Simulation summary

| formula | case | theory | remark | result |
|---|---|---|---|---|
| beta-gallium sesquioxide | Ga-site Zr complexed with the Ga vacancy, on the Ga site with 4 O neighbours at a mean 1.84 Å and the Ga site with 4 O neighbours at a mean 1.84 Å, net spin 1 μB at charge +1 and 2 μB at charge 0, in a metastable form at charge +1 | DD-r2SCAN | it has rearranged away from the named sites; one charge is never the lowest (negative U); may be a broken-symmetry spin state; its two charges lie on unlike sites | mass-weighted displacement ΔQ between charge states +1 and 0 2.93 amu^½ Å; largest atomic displacement between the +1 and 0 charge states 0.21 Å |
| N replacing O near the interface of SiO2 on the polar Al0.25Ga0.75N surfaces | 2.2 Å into the amorphous SiO2 from interface 1, the metal face, (0001), of Al0.25Ga0.75N against SiO2, at a site bonded to 2 Si | r²SCAN | one site in one model; one charge is only metastable; includes a wider rearrangement of the stack; the same calculation in HSE06 missed its lab check | thermodynamic charge transition level ε(-1/-2) referenced to the Al0.25Ga0.75N valence band maximum 4.32 eV |
| amorphous InGaZnO4 with 6.9 OH per nm² | C atom (in C5H14NOSn; bonded to 3 H and N; one of 2 alike) of the adsorbed product of the step O-Sn(iPr)(NMe2)2* + H2O → O-Sn(iPr)(NMe2)(OH)* + HNMe2 (earlier: Sn(iPr)(NMe2)3 binds at O-H and loses NMe2 as HNMe2), coverage 0.86 per nm² | r2SCAN ΔSCF on r2SCAN+rVV10 geometries | not checked against measurements; one small patch, and a learned potential made the glass; the surface is metastable, as it has a lower form; the product may have lower forms | core-level C 1s binding-energy shift (relative to C bonded to 3 H and N in gaseous Sn(iPr)(NMe2)3) -0.36 eV; initial-state part of the C 1s shift (relative to C bonded to 3 H and N in gaseous Sn(iPr)(NMe2)3) 0.47 eV; final-state (screening) part of the C 1s shift (relative to C bonded to 3 H and N in gaseous Sn(iPr)(NMe2)3) -0.83 eV |
| Pt(111) with a quarter monolayer of O adsorbed at fcc hollows in a (2×2) pattern | surface Pt atom (bonded to 9 Pt, and to C of the adsorbate; 1.0 Å below the adsorbate-free surface's top heavy atom; one of 2 alike) beside the adsorbed product of the step Ru(dmbd)(CO)3 → Ru(dmbd)(CO)2* + CO* (dmbd = 2,3-dimethylbutadiene), coverage 0.94 per nm² | PBEsol ΔSCF on r2SCAN+rVV10 geometries | its lab check passed, but had no case like this; the program warned about the relaxation's electronic state; the product may have lower forms | E_B(Pt 4f7/2) (E_F = 0, calibrated to one experimental line) 71.33 eV; E_B(Pt 4f7/2) − E_B(substrate Pt 4f7/2) 0.26 eV |